Simulation summary

Ag2SeS3Ta2O14 (Pm) was studied in r²SCAN+D3(BJ) (remark: doubtful), where its hole mass (harmonic mean over directions) equals 4.152 m_e.